Calculated properties

With DFT (PBE), we obtain for perovskite KZnF3 (Pm-3m) (-1.5% uniaxial strain along [001]) (remark: doubtful) a hole mass (harmonic mean over directions) of 1.145 m_e.

Calculations on ordered PbGe0.5Si0.5 (R3m) with MACE-MPA-0 (machine-learned potential) yield an elastic constant C44 of 1.94 GPa and a Poisson's ratio (Hill average) of 0.421.

With DFT (PBEsol), we obtain for MnNbP2 (P-3m1) a density of 6.280 g/cm³, a mean distance to the nearest neighbour of 2.361 Å, a lattice constant a of 3.262 Å, a lattice constant c of 6.022 Å and a mean distance from the Nb site to its 6 nearest neighbours of 2.522 Å.

With B3LYP, we obtain for ordered CdS0.25Se0.25Te0.5 (P3m1) a calculated smallest direct gap of 1.155 eV.